{"compound": "Rh4In3Al", "space_group": "P4/mmm", "method": "r2SCAN meta-GGA", "ε2 at 3 eV excluding the intraband (Drude) term": 11, "ε2 at 5 eV excluding the intraband (Drude) term": 6.3}
{"compound": "La2Pd2Ga3", "space_group": "C2/m", "method": "r2SCAN meta-GGA", "ε2 at 0.5 eV excluding the intraband (Drude) term": 80, "ε2 at 0.75 eV excluding the intraband (Drude) term": 55, "ε2 at 1 eV excluding the intraband (Drude) term": 43, "ε2 at 1.25 eV excluding the intraband (Drude) term": 34, "ε2 at 1.5 eV excluding the intraband (Drude) term": 29, "ε2 at 2 eV excluding the intraband (Drude) term": 19}
{"compound": "lithium platinum phosphide Li2PtP", "space_group": "R3m", "method": "r2SCAN meta-GGA", "ε2 at 0.5 eV excluding the intraband (Drude) term": 0.02, "ε2 at 0.75 eV excluding the intraband (Drude) term": 0.49, "ε2 at 1 eV excluding the intraband (Drude) term": 4.0, "ε2 at 1.25 eV excluding the intraband (Drude) term": 17, "ε2 at 1.5 eV excluding the intraband (Drude) term": 10, "ε2 at 2 eV excluding the intraband (Drude) term": 5.4}
{"compound": "LaAuGe3", "space_group": "I4mm", "method": "r2SCAN meta-GGA", "ε2 at 0.5 eV excluding the intraband (Drude) term": 38, "ε2 at 0.75 eV excluding the intraband (Drude) term": 44, "ε2 at 1 eV excluding the intraband (Drude) term": 35, "ε2 at 1.25 eV excluding the intraband (Drude) term": 30, "ε2 at 1.5 eV excluding the intraband (Drude) term": 36, "ε2 at 2 eV excluding the intraband (Drude) term": 33}
{"compound": "La2Pt3GaAl4", "space_group": "P-4m2", "method": "r2SCAN meta-GGA", "ε2 at 3 eV excluding the intraband (Drude) term": 8.4, "ε2 at 5 eV excluding the intraband (Drude) term": 7.9}
{"compound": "Sr-Ir-Pt-Al compound SrIrPtAl5", "space_group": "Imm2", "method": "r2SCAN meta-GGA", "ε2 at 3 eV excluding the intraband (Drude) term": 10, "ε2 at 5 eV excluding the intraband (Drude) term": 7.0}
{"compound": "BiSbAs", "space_group": "Cm", "method": "r2SCAN+rVV10", "ε2 at 3 eV excluding the intraband (Drude) term": 17, "ε2 at 5 eV excluding the intraband (Drude) term": 4.5}
{"compound": "La-Rh-Zn compound La2RhZn", "space_group": "P2/m", "method": "r2SCAN meta-GGA", "ε2 at 3 eV excluding the intraband (Drude) term": 12, "ε2 at 5 eV excluding the intraband (Drude) term": 7.9}
{"compound": "Ca-Ag-In compound Ca2AgIn5", "space_group": "I4/mmm", "method": "r2SCAN meta-GGA", "ε2 at 0.5 eV excluding the intraband (Drude) term": 104, "ε2 at 0.75 eV excluding the intraband (Drude) term": 77, "ε2 at 1 eV excluding the intraband (Drude) term": 49, "ε2 at 1.25 eV excluding the intraband (Drude) term": 38, "ε2 at 1.5 eV excluding the intraband (Drude) term": 31, "ε2 at 2 eV excluding the intraband (Drude) term": 15}
{"compound": "Fe-Pt-Cu-Ga compound FePt4CuGa2", "space_group": "P4/mmm", "method": "r2SCAN meta-GGA", "ε2 at 0.5 eV excluding the intraband (Drude) term": 13, "ε2 at 0.75 eV excluding the intraband (Drude) term": 23, "ε2 at 1 eV excluding the intraband (Drude) term": 25, "ε2 at 1.25 eV excluding the intraband (Drude) term": 21, "ε2 at 1.5 eV excluding the intraband (Drude) term": 19, "ε2 at 2 eV excluding the intraband (Drude) term": 16}
{"compound": "La-Pd-Zn compound LaPd2Zn5", "space_group": "Immm", "method": "r2SCAN meta-GGA", "ε2 at 0.5 eV excluding the intraband (Drude) term": 100, "ε2 at 0.75 eV excluding the intraband (Drude) term": 69, "ε2 at 1 eV excluding the intraband (Drude) term": 51, "ε2 at 1.25 eV excluding the intraband (Drude) term": 36, "ε2 at 1.5 eV excluding the intraband (Drude) term": 30, "ε2 at 2 eV excluding the intraband (Drude) term": 12}
{"compound": "lanthanum rhodium gallium antimonide LaRh2GaSb", "space_group": "P4/nmm", "method": "r2SCAN meta-GGA", "ε2 at 0.5 eV excluding the intraband (Drude) term": 69, "ε2 at 0.75 eV excluding the intraband (Drude) term": 32, "ε2 at 1 eV excluding the intraband (Drude) term": 21, "ε2 at 1.25 eV excluding the intraband (Drude) term": 21, "ε2 at 1.5 eV excluding the intraband (Drude) term": 15, "ε2 at 2 eV excluding the intraband (Drude) term": 15}
{"compound": "Co-Ni compound Co5Ni3", "space_group": "I-4m2", "method": "r2SCAN meta-GGA", "ε2 at 3 eV excluding the intraband (Drude) term": 17, "ε2 at 5 eV excluding the intraband (Drude) term": 4.0}
{"compound": "hafnium titanium arsenide Hf3Ti4As4", "space_group": "Immm", "method": "r2SCAN meta-GGA", "ε2 at 3 eV excluding the intraband (Drude) term": 13, "ε2 at 5 eV excluding the intraband (Drude) term": 9.8}
{"compound": "Mg3In4Ga", "space_group": "I4/mmm", "method": "r2SCAN meta-GGA", "ε2 at 0.5 eV excluding the intraband (Drude) term": 165, "ε2 at 0.75 eV excluding the intraband (Drude) term": 96, "ε2 at 1 eV excluding the intraband (Drude) term": 79, "ε2 at 1.25 eV excluding the intraband (Drude) term": 52, "ε2 at 1.5 eV excluding the intraband (Drude) term": 37, "ε2 at 2 eV excluding the intraband (Drude) term": 18}
{"compound": "Nb-Zn compound Nb3Zn", "space_group": "Pm-3m", "method": "r2SCAN meta-GGA", "ε2 at 3 eV excluding the intraband (Drude) term": 21, "ε2 at 5 eV excluding the intraband (Drude) term": 7.3}
{"compound": "Mg-In-Bi compound Mg5In6Bi", "space_group": "Immm", "method": "r2SCAN meta-GGA", "ε2 at 3 eV excluding the intraband (Drude) term": 7.1, "ε2 at 5 eV excluding the intraband (Drude) term": 1.5}
{"compound": "barium strontium tin oxide Ba4SrSn3O12", "space_group": "Im-3m", "method": "r2SCAN meta-GGA", "ε2 at 0.5 eV excluding the intraband (Drude) term": 7.2, "ε2 at 0.75 eV excluding the intraband (Drude) term": 3.1, "ε2 at 1 eV excluding the intraband (Drude) term": 1.3, "ε2 at 1.25 eV excluding the intraband (Drude) term": 0.82, "ε2 at 1.5 eV excluding the intraband (Drude) term": 0.86, "ε2 at 2 eV excluding the intraband (Drude) term": 0.44}
{"compound": "Nb2Ni3Ru3", "space_group": "Pmmm", "method": "r2SCAN meta-GGA", "ε2 at 3 eV excluding the intraband (Drude) term": 27, "ε2 at 5 eV excluding the intraband (Drude) term": 9.4}
{"compound": "Pd4AuIn3", "space_group": "P4/mmm", "method": "r2SCAN meta-GGA", "ε2 at 0.5 eV excluding the intraband (Drude) term": 85, "ε2 at 0.75 eV excluding the intraband (Drude) term": 26, "ε2 at 1 eV excluding the intraband (Drude) term": 12, "ε2 at 1.25 eV excluding the intraband (Drude) term": 6.0, "ε2 at 1.5 eV excluding the intraband (Drude) term": 3.8, "ε2 at 2 eV excluding the intraband (Drude) term": 5.3}
{"compound": "Mg-Pt-In compound Mg2Pt3In2", "space_group": "R-3m", "method": "r2SCAN meta-GGA", "ε2 at 0.5 eV excluding the intraband (Drude) term": 37, "ε2 at 0.75 eV excluding the intraband (Drude) term": 31, "ε2 at 1 eV excluding the intraband (Drude) term": 25, "ε2 at 1.25 eV excluding the intraband (Drude) term": 35, "ε2 at 1.5 eV excluding the intraband (Drude) term": 29, "ε2 at 2 eV excluding the intraband (Drude) term": 16}
{"compound": "Zr3Ni", "space_group": "P4/mmm", "method": "r2SCAN meta-GGA", "ε2 at 3 eV excluding the intraband (Drude) term": 15, "ε2 at 5 eV excluding the intraband (Drude) term": 9.4}
{"compound": "La-Rh-Pd-Sn compound La2RhPd3Sn4", "space_group": "P-4m2", "method": "r2SCAN meta-GGA", "ε2 at 0.5 eV excluding the intraband (Drude) term": 82, "ε2 at 0.75 eV excluding the intraband (Drude) term": 36, "ε2 at 1 eV excluding the intraband (Drude) term": 23, "ε2 at 1.25 eV excluding the intraband (Drude) term": 18, "ε2 at 1.5 eV excluding the intraband (Drude) term": 20, "ε2 at 2 eV excluding the intraband (Drude) term": 14}
{"compound": "Yb-Ir-Sn compound YbIrSn", "space_group": "P-62m", "method": "r2SCAN meta-GGA", "ε2 at 3 eV excluding the intraband (Drude) term": 14, "ε2 at 5 eV excluding the intraband (Drude) term": 8.9}
{"compound": "calcium lanthanum silicide CaLa3Si8", "space_group": "P-4m2", "method": "r2SCAN meta-GGA", "ε2 at 0.5 eV excluding the intraband (Drude) term": 68, "ε2 at 0.75 eV excluding the intraband (Drude) term": 35, "ε2 at 1 eV excluding the intraband (Drude) term": 27, "ε2 at 1.25 eV excluding the intraband (Drude) term": 25, "ε2 at 1.5 eV excluding the intraband (Drude) term": 23, "ε2 at 2 eV excluding the intraband (Drude) term": 18}
{"compound": "Zr9Mo4Rh", "space_group": "P63/mmc", "method": "r2SCAN meta-GGA", "ε2 at 0.5 eV excluding the intraband (Drude) term": 120, "ε2 at 0.75 eV excluding the intraband (Drude) term": 75, "ε2 at 1 eV excluding the intraband (Drude) term": 55, "ε2 at 1.25 eV excluding the intraband (Drude) term": 42, "ε2 at 1.5 eV excluding the intraband (Drude) term": 38, "ε2 at 2 eV excluding the intraband (Drude) term": 27}
{"compound": "barium copper nitride BaCuN", "space_group": "P42/mmc", "method": "r2SCAN meta-GGA", "ε2 at 3 eV excluding the intraband (Drude) term": 4.7, "ε2 at 5 eV excluding the intraband (Drude) term": 5.2}
{"compound": "Ti-Ag-In compound TiAgIn2", "space_group": "P4/mmm", "method": "r2SCAN meta-GGA", "ε2 at 3 eV excluding the intraband (Drude) term": 26, "ε2 at 5 eV excluding the intraband (Drude) term": 5.2}
{"compound": "platinum zirconium germanide Pt2ZrGe", "space_group": "Cmcm", "method": "r2SCAN meta-GGA", "ε2 at 3 eV excluding the intraband (Drude) term": 17, "ε2 at 5 eV excluding the intraband (Drude) term": 9.8}
{"compound": "scandium hafnium zirconium phosphide Sc2HfZrP4", "space_group": "P2/m", "method": "r2SCAN meta-GGA", "ε2 at 0.5 eV excluding the intraband (Drude) term": 8.2, "ε2 at 0.75 eV excluding the intraband (Drude) term": 7.7, "ε2 at 1 eV excluding the intraband (Drude) term": 6.6, "ε2 at 1.25 eV excluding the intraband (Drude) term": 6.5, "ε2 at 1.5 eV excluding the intraband (Drude) term": 6.6, "ε2 at 2 eV excluding the intraband (Drude) term": 7.7}
{"compound": "YIrGa3", "space_group": "P21/m", "method": "r2SCAN meta-GGA", "ε2 at 0.5 eV excluding the intraband (Drude) term": 55, "ε2 at 0.75 eV excluding the intraband (Drude) term": 41, "ε2 at 1 eV excluding the intraband (Drude) term": 32, "ε2 at 1.25 eV excluding the intraband (Drude) term": 29, "ε2 at 1.5 eV excluding the intraband (Drude) term": 24, "ε2 at 2 eV excluding the intraband (Drude) term": 16}
{"compound": "strontium calcium gallium silicide SrCaGaSi", "space_group": "Amm2", "method": "r2SCAN meta-GGA", "ε2 at 3 eV excluding the intraband (Drude) term": 12, "ε2 at 5 eV excluding the intraband (Drude) term": 6.0}